CoSi on Si(111), with segregated Ga | r2SCAN with HSE06 band edges (remark: this method failed its lab check) | Schottky barrier to the conduction band: 0.66 eV | Schottky barrier to the valence band: 0.46 eV
Fd-3m ZrW2(110) on P-4m2 Si3Ge(112) [diamond structure (110)] | r2SCAN+rVV10 (remark: this method failed a lab check: work of separation) | W_sep: 4.67 J m⁻²
NiGe(001) [Pnma]/WSe2(0001) [P63/mmc] junction | r2SCAN+rVV10 (remark: this method failed a lab check: work of separation) | W_sep: 0.42 J m⁻²
VS2/ML SnS2 contact | r2SCAN+rVV10 | work per unit area to rigidly separate the interface: 0.247 J m⁻² | height of the monolayer above the substrate surface: 3.33 angstrom | contact work function: 5.681 eV | vacuum-level shift ΔE_vac upon sheet adsorption: -0.120 eV
P-421m BaTe3(101) on Fm-3m K2Se(111) | r2SCAN+rVV10 | W_sep: 0.32 J m⁻² | d_min (film–substrate): 3.24 angstrom | interface dipole: 1.26 eV
In0.125Al0.1875Ga0.6875P/GaP grown on GaP(001) | HSE06+SOC | conduction band offset ΔEc (positive if lower in In0.125Al0.1875Ga0.6875P): 0.156 eV | valence band offset ΔEv (positive if lower in GaP): -0.039 eV | theoretical band gap Eg of In0.125Al0.1875Ga0.6875P: 2.102 eV | theoretical band gap Eg of GaP: 2.218 eV
Y3Ge5(011) [Fdd2]/InGaN2(100) [Pmc21] [wurtzite (11-20)] junction | r2SCAN+rVV10 (remark: this method failed a lab check: work of separation) | W_sep: 2.20 J m⁻²
IrTi/HfSiO4 | r2SCAN (remark: a learned potential made the glass; this method failed a lab check: effective work function on HfO₂) | effective work function (EWF): 4.150 eV
GaO2H(100) [Pnma]/TiPtSn(110) [F-43m] heterojunction | r2SCAN+rVV10 with HSE06 band edges | valence band offset ΔEv (positive if lower in TiPtSn): -4.32 eV | conduction band offset ΔEc (positive if lower in TiPtSn): 0.00 eV
Sn/ZnTe(001) Schottky junction | r2SCAN | interfacial energy: 0.45 J m⁻²
Sc0.8Ti0.2O1.6 in contact with InP | r2SCAN (remark: a learned potential made the glass; this method failed its lab check) | insulator density: 3.594 g/cc | ε∞ of the gate dielectric: 4.290
F-43m BN(100) on I4/mmm Rb2HgO2(001) | r2SCAN+rVV10 with HSE06 band edges | valence band offset ΔEv (positive if lower in Rb2HgO2): 0.52 eV | conduction band offset ΔEc (positive if lower in Rb2HgO2): 2.92 eV
BaMoO3(100) [Pm-3m]/WN(10-12) [P-6m2] junction | r2SCAN+rVV10 | W_sep: 3.86 J m⁻² | d_min (film–substrate): 1.96 angstrom | contact potential difference Φ(BaMoO3) − Φ(WN): -1.14 eV
ZrSiO4(110) [I41/amd]/TeO2(101) [P41212] heterojunction | r2SCAN+rVV10 with HSE06 band edges | valence band offset ΔEv (positive if lower in TeO2): -1.35 eV | conduction band offset ΔEc (positive if lower in TeO2): 1.01 eV
BeSe(110) [F-43m]/CuGaS2(110) [I-42d] heterojunction, fit 2 | r2SCAN+rVV10 with HSE06 band edges (remark: this method missed its lab check) | valence band offset ΔEv (positive if lower in CuGaS2): -0.50 eV | conduction band offset ΔEc (positive if lower in CuGaS2): 0.65 eV
AlPt on amorphous SiO2 | r2SCAN with HSE06 band edges (remark: a learned potential made the glass; doubtful) | Schottky barrier to the valence band: 5.289 eV
NbC/Ge(111) Schottky junction | r2SCAN with HSE06 band edges (remark: this method failed its lab check) | Schottky barrier to the conduction band: 0.47 eV | Schottky barrier to the valence band: 0.19 eV
TiCu2Al/β-Ga2O3(001) Schottky junction | r2SCAN | interfacial energy: -1.43 J m⁻²
I4/mmm NbGa3(001) on I41/amd TiO2(112) | r2SCAN+rVV10 | d_min (film–substrate): 2.07 angstrom | interface dipole: -0.99 eV
MgB2/Ga2AsP(001) Schottky junction | r2SCAN with HSE06 band edges (remark: this method failed its lab check) | Schottky barrier to the conduction band: 0.82 eV | Schottky barrier to the valence band: 0.98 eV
NiAl(110) [Pm-3m]/Pd(100) [Fm-3m] junction | r2SCAN+rVV10 | W_sep: 4.18 J m⁻² | d_min (film–substrate): 2.45 angstrom | contact potential difference Φ(NiAl) − Φ(Pd): -0.32 eV
crystalline V3HfN4/HfO2, with 4.5 interfacial O atoms per nm² | r2SCAN (remark: a learned potential made the glass; this method failed its lab check) | effective work function (EWF): 5.076 eV
monolayer arsenene on Td-MoTe2 | r2SCAN+rVV10 | work per unit area to rigidly separate the interface: 0.273 J m⁻² | height of the monolayer above the substrate surface: 3.223 angstrom | contact work function: 4.831 eV | vacuum-level shift ΔE_vac upon sheet adsorption: -0.024 eV
Ho on BAs(001) | r2SCAN | interfacial energy: -1.71 J m⁻²